DFT results

| Formula | Case | Functional | Remark | Mean bond length ⟨r⟩ of the stretching bonds [angstrom] |
|---|---|---|---|---|
| hydroxylated α-cristobalite SiO2(101) (single silanols, 4.9 OH/nm²) | band of the O-H stretch of OH bonded to Si (one mode per cell) at the reacting site after the step Ru(chd)(CO)3 → Ru(chd)(CO)2* + CO (chd = 1,3-cyclohexadiene), 1.6 nm² cell | GGA-PBEsol | the product may have lower forms | 0.972 |